Calculated properties

Ge2MnPt7 [I4/mmm], (100) surface plane, 3.9-Å-thick slab
functional: PBEsol
spin polarization P close to the Fermi level: 2.13 %
maximum atom-resolved spin moment: 3.975 Bohr magnetons

As2BaLi2 [I4/mmm], Mg incorporated on the Li sublattice (Mg(Li)), 1 out of 18
functional: HSE06
remark: doubtful
calculated widest band gap in the vicinity of the Fermi level: 0.373 eV
net magnetic moment of the simulation cell (spin only): 1 Bohr magnetons

ordered Na0.5Li0.5BeP [P-3m1], Al incorporated on the Be sublattice (Al(Be)), 1 out of 8
functional: PBEsol
calculated widest band gap in the vicinity of the Fermi level: 1.365 eV
calculated gap between the highest occupied and lowest unoccupied levels: 0.000 eV

Ni7Ta [P-6m2], neutral interstitial N (N(i)), simulation box of 24 atoms
functional: HSEsol
electronic density of states near the Fermi level (within about 0.4 eV): 0.538 states/eV per atom

Au4In2SbSn [I4/mmm], (100) surface plane, 14.0-Å-thick slab
functional: HISS
remark: doubtful
electronic density of states near the Fermi level (within about 0.2 eV): 0.391 states/eV per atom

MoS2Te2V [Cm]
functional: TM
electronic density of states near the Fermi level (within about 0.4 eV): 0.299 states/eV per atom
spin polarization P close to the Fermi level: -34.25 %
maximum atom-resolved spin moment: 0.759 Bohr magnetons

Co2Cu2MgY [Imm2]
functional: LDA
remark: doubtful: it includes the strain energy of another functional's geometry
formation energy from the elements: -0.15 eV per atom

Al2AsBi [I-42d], (110) surface plane, 10.6-Å-thick slab
functional: r2SCAN
surface energy σ: 0.62 J/m²

PtTa [P4/mmm], (101) surface plane, 13.8-Å-thick slab
functional: PBEsol
electronic density of states near the Fermi level (within about 0.2 eV): 0.665 states/eV per atom

ordered MoS0.25Se0.25Te1.5 [P1], Sc incorporated on the Mo sublattice (Sc(Mo)) (site 2 of 4), 1 out of 16
functional: DD-r2SCANH
calculated widest band gap in the vicinity of the Fermi level: 0.232 eV
calculated gap between the highest occupied and lowest unoccupied levels: 0.232 eV
net magnetic moment of the simulation cell (spin only): 1 Bohr magnetons
maximum atom-resolved spin moment: 0.462 Bohr magnetons

Ti4RhCo [P4/mmm], neutral Rh-on-Co antisite, 24-atom cell
functional: PBEsol
electronic density of states near the Fermi level (within about 0.4 eV): 0.763 states/eV per atom
spin polarization P close to the Fermi level: 0.50 %

PbSnS2 [C2/m]
functional: HSE06
calculated gap between the highest occupied and lowest unoccupied levels: 0.180 eV

C2SiTi [Pmc21], vanadium incorporated on the Ti sublattice, 1 out of 8
functional: r2SCAN
lattice parameter a: 3.220 angstrom
lattice parameter b: 5.861 angstrom
c lattice constant: 4.819 angstrom
average nearest-neighbor distance at the 5-coordinate dopant site: 2.137 angstrom
relative variation of the volume per atom: -0.614 %

MoTa7, slab model of the (100) surface, approx. thickness: 9 Å, orientation: {110} (parent cubic basis), substitution: Mn for outermost Mo
functional: HSE06
calculated band gap: 0.00 eV

In3Ti [I4/mmm], (100) surface plane, 6.2-Å-thick slab
functional: HSE06
vacuum work function: 4.11 eV

InAlPAs [Cm], (010) surface, 10.2 Å film
functional: HSE06
calculated lowest direct bandgap: 1.961 eV

Ca3Ga2P4 [C2/c], Pb substituting for Ga, 25% Pb
functional: r2SCAN
lattice parameter a: 12.68 angstrom
lattice parameter b: 9.978 angstrom
c lattice constant: 6.724 angstrom
average nearest-neighbor distance at the 4-coordinate dopant site: 2.689 angstrom
relative variation of the volume per atom: 5.912 %

Ag4AlMg3 [R-3m]
functional: rev-vdW-DF2
electronic density of states near the Fermi level (within about 0.4 eV): 0.257 states/eV per atom

Ag8Cu, slab model of the (001) surface, approx. thickness: 11 Å, orientation: {311} (parent cubic basis), substitution: Hg for outermost Ag
functional: PBEsol
electronic density of states near the Fermi level (within about 0.2 eV): 0.272 states/eV per atom

Cu2HgSnTe4 [I-42m], Zr substituting for Hg, 1 in 4
functional: r2SCAN
substitution energy E_sub: -0.65 eV

BaI4 [P-1], (100) surface plane, 11.5-Å-thick slab
functional: HSE06
E_vac − E_CBM: 4.36 eV

Ag2AuPt [C2/m], (010) surface plane, 5.6-Å-thick slab
functional: PBEsol
surface energy σ: 1.47 J/m²

AlPt5 [P4/mmm], (110) surface plane, 5.9-Å-thick slab
functional: mBEEF
remark: doubtful: it includes the strain energy of another functional's geometry
surface energy σ: 1.89 J/m²

H4Ra4STe [Cmmm]
functional: MS2
volume: 26.8 Å³/atom